Computed values

compound  space group  case  theory  result
Sc₃AuO₆  P1̄, No. 2  -  N12-SX  calculated minimum direct band gap 3.947 eV
Sr₃La₃ScSe₈  R3̄m, No. 166  neutral Sr monovacancy, relative to the pure elements, supercell of 30 atoms  PET-OMAD-S (machine-learned potential)  formation energy E_f 2.46 eV
Zr₃RhPd₂Al₃  P6̄2m, No. 189  -  DFT-PBEsol  volume per atom 17.2 A^3/atom
Ni2CuSn4  R-3m  (10-11) surface, 10.7 Å film  PET-MAD-S 1.6 (machine-learned potential)  E_surf 0.94 J m-2